Al$_3$PtY$_4$ in Pmm2 by r2SCAN, with independent particles → film's extinction coefficient k at 365 nm 1.75, film's refractive index n at 365 nm 2.21
Zr3NbC4 in R-3m by r2SCAN, with independent particles → film's extinction coefficient k at 365 nm 1.96, film's refractive index n at 365 nm 3.05
Ruddlesden–Popper Sr3V2O7 in I4/mmm by r2SCAN+U with the gap of HSE06, with independent particles → film's extinction coefficient k at 365 nm 0.00, film's refractive index n at 365 nm 2.45
SbTe$_3$Y$_4$ in Pm$\bar{3}$m by r2SCAN, with independent particles → film's extinction coefficient k at 365 nm 1.15, film's refractive index n at 365 nm 2.61
Sc4Pt2In5 in Pbam by r2SCAN, with independent particles → film's extinction coefficient k at 365 nm 2.79, film's refractive index n at 365 nm 2.25
Ba$_2$FeO$_4$ in P2$_1$/c by r2SCAN with the gap of HSE06, with independent particles → film's extinction coefficient k at 365 nm 0.13, film's refractive index n at 365 nm 2.27
O$_6$VY$_3$ in Cmc2$_1$ by r2SCAN+U with the gap of HSE06, with independent particles → film's extinction coefficient k at 365 nm 0.12, film's refractive index n at 365 nm 2.09
hexagonal MnPtGa in P63/mmc by r2SCAN, with independent particles → film's extinction coefficient k at 365 nm 2.15, film's refractive index n at 365 nm 2.42
GdNaO$_4$Ti in Pbcm by r2SCAN+U with the gap of HSE06, with independent particles → film's extinction coefficient k at 365 nm 0.00, film's refractive index n at 365 nm 2.15
PrBi in Fm-3m by r2SCAN+rVV10, with independent particles → film's extinction coefficient k at 365 nm 2.25, film's refractive index n at 365 nm 2.91
B$_6$RhSc$_2$ in Pbam by r2SCAN, with independent particles → film's extinction coefficient k at 365 nm 2.42, film's refractive index n at 365 nm 2.70
HoPrTe$_2$ in R3m by r2SCAN, with independent particles → film's extinction coefficient k at 365 nm 1.10, film's refractive index n at 365 nm 2.86
Hg3Te2Se in Imm2 by r2SCAN+rVV10, with independent particles → film's extinction coefficient k at 365 nm 1.35, film's refractive index n at 365 nm 2.55
CuMnO$_4$V in Cmcm by r2SCAN+U with the gap of HSE06, with independent particles → film's extinction coefficient k at 365 nm 0.75, film's refractive index n at 365 nm 2.69
Co$_3$La$_4$O$_9$ in Pnma by r2SCAN+U with the gap of HSE06, with independent particles → film's extinction coefficient k at 365 nm 0.00, film's refractive index n at 365 nm 2.33
LaMn2Si2 in I4/mmm by r2SCAN, with independent particles → film's extinction coefficient k at 365 nm 2.32, film's refractive index n at 365 nm 2.53